DFT results

At the LDA level, C1 Ge1 Si1 Sn1 in Cm shows a density of electronic states g(E) within roughly 0.2 eV on either side of the Fermi level of 0.042 states/eV per atom. According to LDA, C1 Ge2 Pb1 Si2 in P3m1 has a density of electronic states g(E) within roughly 0.2 eV on either side of the Fermi level of 0.280 states/eV per atom.